Task: estimate the r²SCAN+rVV10 result for the reaction O-H* + AlCl3 → O-AlCl2* + HCl (first ligand exchange) on OH-covered a-SiO2 with 4.1 OH nm⁻² (1.45 nm² cell) (remark: one patch of a glass that a learned potential made).
Answer: interatomic distance of the newly created Al-O bond in the reaction product 1.74 Å

Task: estimate the r²SCAN+rVV10 result for the reaction OH* + MeSO3H → O3SMe* + H2O (MeSO3H = methanesulfonic acid) on amorphous Al2O3 with 7.2 OH per nm² (1.11 nm² cell) (remark: one patch of a glass that a learned potential made; the slab has a lower form).
Answer: interatomic distance across the newly formed Al–O bond in the relaxed product 1.84 Å